Calculated properties

Li₂AgSn₂ (space group I4₁/amd, no. 141), at the r2SCAN equilibrium geometry
functional: LAK + Boltzmann transport with a constant mean free path
remark: the same calculation in r2SCAN missed its lab check
apparent carrier concentration from the magnitude of the mean Hall coefficient at 295 K: 0.843 ×10²² cm⁻³
Hall mobility at 295 K normalized to a 1 nm mean free path: 3.33 cm2/V·s

BaTaSe3 (space group P63/mmc), r2SCAN structure
functional: r²SCAN + Boltzmann transport with a constant mean free path
remark: this method missed its lab check; without dispersion, so weakly bound layers or chains may lie too far apart; so anisotropic that a polycrystal's value can lie far from the mean
apparent carrier concentration from the magnitude of the mean Hall coefficient at 295 K: 0.238 ×10²² cm⁻³
Hall mobility at 295 K normalized to a 1 nm mean free path: 5.28 cm2/V·s

Hf₆CoBi₂ (space group P-62m, no. 189), at the r2SCAN equilibrium geometry
functional: LAK + Boltzmann transport with a constant mean free path
remark: the same calculation in r2SCAN missed its lab check; so anisotropic that a polycrystal's value can lie far from the mean
apparent carrier concentration from the magnitude of the mean Hall coefficient at 295 K: 0.447 ×10²² cm⁻³

δ-NbNi₃, at the r2SCAN equilibrium geometry, lattice constants ordered a < c < b
functional: r²SCAN + spin-orbit coupling + Boltzmann transport with a constant mean free path
remark: the same calculation in r2SCAN missed its lab check; so anisotropic that a polycrystal's value can lie far from the mean
apparent carrier concentration from the magnitude of the mean Hall coefficient at 295 K: 3.26 ×10²² cm⁻³
Hall mobility at 295 K normalized to a 1 nm mean free path: 1.40 cm2/V·s

Zr₃In (space group Pm-3m, no. 221), at the r2SCAN equilibrium geometry
functional: r²SCAN + spin-orbit coupling + Boltzmann transport with a constant mean free path
remark: the same calculation in r2SCAN missed its lab check
apparent carrier concentration from the magnitude of the mean Hall coefficient at 295 K: 1.70 ×10²² cm⁻³
Hall mobility at 295 K normalized to a 1 nm mean free path: 2.47 cm2/V·s

hexagonal Laves phase WBe₂, at the r2SCAN equilibrium geometry
functional: LAK + Boltzmann transport with a constant mean free path
remark: the same calculation in r2SCAN missed its lab check; the mean Hall coefficient's sign depends on the scattering that is assumed
apparent carrier concentration from the magnitude of the mean Hall coefficient at 295 K: 1.08 ×10²² cm⁻³
Hall mobility at 295 K normalized to a 1 nm mean free path: 2.92 cm2/V·s

BaPdAs (space group P-6m2, no. 187), at the r2SCAN equilibrium geometry
functional: r²SCAN + spin-orbit coupling + Boltzmann transport with a constant mean free path
remark: the same calculation in r2SCAN missed its lab check; without dispersion, so weakly bound layers or chains may lie too far apart; so anisotropic that a polycrystal's value can lie far from the mean
apparent carrier concentration from the magnitude of the mean Hall coefficient at 295 K: 0.860 ×10²² cm⁻³
Hall mobility at 295 K normalized to a 1 nm mean free path: 3.98 cm2/V·s

TiNiSi-type YPdAl, r²SCAN meta-GGA geometry, axes labelled c, a, b from longest to shortest
functional: HSE06 + Boltzmann transport with a constant mean free path
remark: the same calculation in r2SCAN missed its lab check
apparent carrier concentration from the magnitude of the mean Hall coefficient at 295 K: 3.92 ×10²² cm⁻³
Hall mobility at 295 K normalized to a 1 nm mean free path: 0.796 cm2/V·s

LuPd₂Si₂ (space group I4/mmm, no. 139), at the r2SCAN equilibrium geometry
functional: r²SCAN + spin-orbit coupling + Boltzmann transport with a constant mean free path
remark: the same calculation in r2SCAN missed its lab check
apparent carrier concentration from the magnitude of the mean Hall coefficient at 295 K: 10.4 ×10²² cm⁻³
Hall mobility at 295 K normalized to a 1 nm mean free path: 0.543 cm2/V·s

YPtGe (space group Pnma, no. 62), r²SCAN meta-GGA geometry, axes labelled c, a, b from longest to shortest
functional: PBEsol + Boltzmann transport with a constant mean free path
remark: the same calculation in r2SCAN missed its lab check; so anisotropic that a polycrystal's value can lie far from the mean
apparent carrier concentration from the magnitude of the mean Hall coefficient at 295 K: 3.17 ×10²² cm⁻³
Hall mobility at 295 K normalized to a 1 nm mean free path: 1.14 cm2/V·s

Ni₂CuSn (space group Fm-3m, no. 225), at the r2SCAN equilibrium geometry
functional: r²SCAN + spin-orbit coupling + Boltzmann transport with a constant mean free path
remark: the same calculation in r2SCAN missed its lab check; the lattice has imaginary phonons at 295 K in one or more functionals
apparent carrier concentration from the magnitude of the mean Hall coefficient at 295 K: 71.7 ×10²² cm⁻³
Hall mobility at 295 K normalized to a 1 nm mean free path: 0.122 cm2/V·s

Y₃Pd₂Si₃ (space group Cmcm, no. 63), r²SCAN geometry, a < b < c setting
functional: r²SCAN + spin-orbit coupling + Boltzmann transport with a constant mean free path
remark: the same calculation in r2SCAN missed its lab check; so anisotropic that a polycrystal's value can lie far from the mean
apparent carrier concentration from the magnitude of the mean Hall coefficient at 295 K: 1.61 ×10²² cm⁻³
Hall mobility at 295 K normalized to a 1 nm mean free path: 1.18 cm2/V·s